First-principles data

Q: What does r²SCAN give for tetragonal B₂InRu₅Zr₂ (P4/mbm, #127) (remark: metallic, and in good metals electrons carry most of the heat)?
A: The B/G is 2.15, the speed of sound (longitudinal) is 6.19 km/s, the transverse speed of sound is 3.32 km/s, the mean sound velocity v_m is 3.70 km/s, the Debye temperature θ_D is 458 K and the κ_ph,min is 1.2 W/(m·K).

Task: estimate the r²SCAN result for NbRhPt (Cmcm) (remark: metallic, and in good metals electrons carry most of the heat).
Answer: B/G 2.61, speed of sound (longitudinal) 5.17 km/s, transverse speed of sound 2.60 km/s, mean sound velocity v_m 2.92 km/s, Debye temperature θ_D 348 K and κ_ph,min 0.93 W/(m·K)

Task: estimate the r²SCAN result for Ca3Zn9Al2 (Immm) (remark: metallic, and in good metals electrons carry most of the heat).
Answer: B/G 1.86, speed of sound (longitudinal) 4.69 km/s, transverse speed of sound 2.62 km/s, mean sound velocity v_m 2.92 km/s, Debye temperature θ_D 330 K and κ_ph,min 0.80 W/(m·K)

Q: What does r²SCAN give for tialite (dialuminium titanium pentaoxide)?
A: The B/G is 1.93, the speed of sound (longitudinal) is 9.59 km/s, the transverse speed of sound is 5.31 km/s, the mean sound velocity v_m is 5.91 km/s, the Debye temperature θ_D is 813 K and the κ_ph,min is 2.4 W/(m·K).

Q: What does r²SCAN give for Y6RhP2S3 (C2/m) (remark: metallic, and in good metals electrons carry most of the heat)?
A: The B/G is 1.67, the speed of sound (longitudinal) is 5.67 km/s, the transverse speed of sound is 3.27 km/s, the mean sound velocity v_m is 3.63 km/s, the Debye temperature θ_D is 384 K and the κ_ph,min is 0.86 W/(m·K).

Task: estimate the r²SCAN result for orthorhombic Ca₃InP₃ (Pnma, #62).
Answer: B/G 1.56, speed of sound (longitudinal) 5.46 km/s, transverse speed of sound 3.21 km/s, mean sound velocity v_m 3.56 km/s, Debye temperature θ_D 366 K and κ_ph,min 0.79 W/(m·K)

Task: estimate the r²SCAN result for CrNb3Se6 (P6322) (remark: metallic, and in good metals electrons carry most of the heat).
Answer: B/G 1.26, speed of sound (longitudinal) 4.74 km/s, transverse speed of sound 2.94 km/s, mean sound velocity v_m 3.24 km/s, Debye temperature θ_D 354 K and κ_ph,min 0.79 W/(m·K)

Task: estimate the r²SCAN result for tetragonal In₂Mg₆Sr (P4/mmm, #123) (remark: metallic, and in good metals electrons carry most of the heat).
Answer: B/G 1.79, speed of sound (longitudinal) 4.51 km/s, transverse speed of sound 2.55 km/s, mean sound velocity v_m 2.84 km/s, Debye temperature θ_D 286 K and κ_ph,min 0.61 W/(m·K)

Task: estimate the r²SCAN result for Chevrel-phase Mo₆PbSe₈ (remark: metallic, and in good metals electrons carry most of the heat).
Answer: B/G 2.75, speed of sound (longitudinal) 3.60 km/s, transverse speed of sound 1.78 km/s, mean sound velocity v_m 2.00 km/s, Debye temperature θ_D 214 K and κ_ph,min 0.51 W/(m·K)
As measured, it has a Debye temperature of 294 K.

Task: estimate the r²SCAN result for orthorhombic CoSiZr (Pnma, #62) (remark: metallic, and in good metals electrons carry most of the heat).
Answer: B/G 1.72, speed of sound (longitudinal) 6.63 km/s, transverse speed of sound 3.79 km/s, mean sound velocity v_m 4.21 km/s, Debye temperature θ_D 511 K and κ_ph,min 1.3 W/(m·K)

Task: estimate the r²SCAN result for monoclinic AsCsF₄O (P2₁/c, #14).
Answer: B/G 2.15, speed of sound (longitudinal) 2.68 km/s, transverse speed of sound 1.44 km/s, mean sound velocity v_m 1.60 km/s, Debye temperature θ_D 186 K and κ_ph,min 0.47 W/(m·K)

Q: What does r²SCAN+U give for triclinic Mg₂MnO₆Sb (P1, #1)?
A: The B/G is 1.86, the speed of sound (longitudinal) is 7.58 km/s, the transverse speed of sound is 4.24 km/s, the mean sound velocity v_m is 4.72 km/s, the Debye temperature θ_D is 640 K and the κ_ph,min is 1.9 W/(m·K).